First-principles data

AlPO4-31; HSE06; calculated least direct gap: 7.51 eV; density: 1.87 g/cm³; energy above competing phases: 10 meV/atom; vs measured: AlPO4 (berlinite, P3121): density 2.64 g/cm³